{"compound": "parallel bilayer MoS2 on the sliding pathway with initial state AbA BcB and final state AbA CaC", "system": "at +2% biaxial strain, sites lettered from the bottom, anions in capitals", "method": "rev-vdW-DF2", "remark": "not checked against measurements", "a (fixed at the monolayer value for the given strain) [Å]": 3.226, "change in electrostatic potential difference across the slab (vacuum above minus vacuum below) [mV]": 138.7, "reversible 2D polarisation P_⊥ (half the absolute change in perpendicular dipole moment per unit area) [pC/m]": 0.614, "single-layer 2D elastic constant C11 [N/m]": 119.1, "single-layer 2D elastic constant C12 [N/m]": 28.6}
{"compound": "monoclinic InGaZnO4 (IGZO)", "space_group": "P2/m", "system": "V_{Ga}–H_{i} complex, Ga and Zn ordered in rows, charge -1, spin 1/2, about C1 symmetry, nucleus: Zn with 4 O at 1.96 to 2.00 Å, 2.0 Å from the atom with the most spin", "method": "HSE06", "remark": "this charge is never the stable one; the isotropic part lacks core polarization", "⁶⁷Zn principal hyperfine coupling constant (smallest in magnitude) [MHz]": -14.2, "intermediate-magnitude principal value of the ⁶⁷Zn hyperfine tensor [MHz]": -14.9, "principal component of A(⁶⁷Zn) with the largest absolute value [MHz]": -18.3}
{"compound": "F/α-cristobalite SiO2(101) at a coverage of 4.9 nm⁻²", "system": "etch step (*O)2SiF2 + COF2(g) → (*O)SiF3 + *OCOF (COF2 breaking the Si-O back bond; once the site has reacted with 1 HF), 1.63 nm² cell", "method": "HSE06-D3(BJ)//r²SCAN+rVV10", "calculated E_g of the thin slab before reaction, surface states included [eV]": 8.18, "slab valence band maximum (VBM) including surface states, relative to vacuum, before reaction [eV]": -10.2, "LUMO level of the slab before the etch step (E_vac = 0) [eV]": -2.02, "calculated thin-slab band gap including surface states at the transition state [eV]": 8.15, "calculated bandgap of the thin slab with surface states in the adsorbed-product configuration [eV]": 7.96}
{"compound": "bare Si0.5Ge0.5(100) slab with surface dimers buckled in a p(2 × 2) pattern", "system": "C atom (in C2H5; bonded to 3 H and C) of reacted AlEt3 (split into C4H10Al (on Ge) and C2H5 (on Si)), coverage 0.82 per nm²", "method": "HSE06 ΔSCF on r²SCAN+rVV10 geometries", "remark": "its lab check passed, but had no case like this; one random arrangement of the alloy; other products may be lower", "C 1s core ionization energy (relative to the vacuum level of the surface with no adsorbate, calibrated using one experimental peak) [eV]": 289.34}
{"compound": "tetragonal Ta2Be", "space_group": "I4/mcm", "system": "(100) top surface, current in that plane and perpendicular to [001], single crystal with fully diffuse surfaces", "method": "r²SCAN + a Boltzmann size-effect model", "remark": "not checked against measurements; its bulk resistivity comes from a calculation that missed its lab check", "resistivity of a 5 nm wide square wire at 295 K [uOhm cm]": 60.1, "resistivity of a 10 nm wide square wire at 295 K [uOhm cm]": 47.6, "resistivity of a 20 nm wide square wire at 295 K [uOhm cm]": 41.6}
{"compound": "a free-standing (011) film of 8 cation layers cut from polar orthorhombic (Pca21) HfO2", "system": "polar axis c, with 1 H2O taken up on each face per 37 Å² cell", "method": "r²SCAN on r²SCAN+rVV10 geometries", "remark": "not checked against measurements; includes the effect of the field from its faces' net charge", "surface excess energy per unit area relative to the parent crystal and gaseous H2O at 0 K, averaged over both sides [J m-2]": 1.026, "formation energy relative to monoclinic P21/c bulk and gas-phase H2O at 0 K [meV per cation]": 358.8}
{"compound": "V_Si near the interface of 4H-SiC with SiO2 on both polar c-plane faces", "system": "3.2 Å into the 4H-SiC from interface 1, the Si face, (0001), of 4H-SiC against SiO2, at a site bonded to 4 C", "method": "HSE06", "remark": "one site in one model; one charge is only metastable; this method missed its lab check", "-3/-4 CTL referenced to the 4H-SiC VBM [eV]": 3.25, "E_C − E(-3/-4) for 4H-SiC [eV]": -0.12, "ε(-3/-4) − E_VBM, a-SiO2 [eV]": 5.38, "CTL (-3/-4) depth below the a-SiO2 CBM [eV]": 2.09}
{"compound": "an isolated pair of neutral Ti and I atoms", "system": "lowest electronic state found, relative to the separate atoms", "method": "scalar-relativistic LDA", "remark": "not checked against measurements", "pair potential V(r) at r = 0.25 Å [eV]": 11712.9, "pair potential V(r) at r = 0.3 Å [eV]": 7536.4, "pair potential V(r) at r = 0.35 Å [eV]": 5087.2, "pair potential V(r) at r = 0.4 Å [eV]": 3575.0, "pair potential V(r) at r = 0.45 Å [eV]": 2599.0, "pair potential V(r) at r = 0.5 Å [eV]": 1925.3}